Simulation summary

r2SCAN+rVV10 gives the etch step *Ir + *OH + HF(g) → *Ir-F + H2O(g) (HF turning OH into H2O; once the site has reacted with 1 HF) on bare IrO<sub>2</sub>(110) surface (simulation cell with a 1.20 nm² cross-section parallel to the surface) (remark: the saddle covers only part of the step) a Bader charge of the reacting O at the TS of -1.18 e, a Bader charge of the reacting F at the TS of -0.66 e and a Bader charge of the reacting H at the TS of 0.69 e.